Benchmark for Na3CaB5O10 (P-1)

### Density
| source | value | notes |
|---|---|---|
| r2SCAN | 2.44 g/cm³ | calculated |
| measured | 2.437 g/cm³ | triclinic, calculated from X-ray cell, X-ray diffraction |